DFT results

cubic MgZnAl₄O₈ in F-43m
functional: DFT (PBEsol)
calculated band gap: 4.43 eV